Simulation summary

TASK predicts that near-interface Zn_Al in an a-Al2O3/a-InGaZn4O7 stack (5.2 Å into the amorphous Al2O3 from interface 1, at a site bonded to 4 O) (remark: one site in one model; one charge is only metastable; the glass itself may hold the carrier; involves a charge at which the stack's own anions bond to each other; the same calculation in HSE06 missed its lab check) has a thermodynamic charge-state transition energy (+1/0) measured from the valence band top of amorphous InGaZn4O7 of -0.18 eV and a thermodynamic charge-state transition energy (+1/-1) measured from the valence band top of amorphous InGaZn4O7 of -0.13 eV.
HISS gives an O vacancy with added NH near the a-HfO2/a-InGaZn4O7 interface (0.2 Å into the amorphous HfO2 from interface 1) (remark: one site in one model; the passivant doesn't stay bonded at the defect; the defect moves or rebonds away from this site; a nearby site is lower; a lower state of another sort isn't counted; includes a wider rearrangement of the stack; an unsure charge correction; the same calculation in HSE06 missed its lab check) a thermodynamic charge-state transition energy (+6/+5) measured from the valence band top of amorphous InGaZn4O7 of 1.39 eV.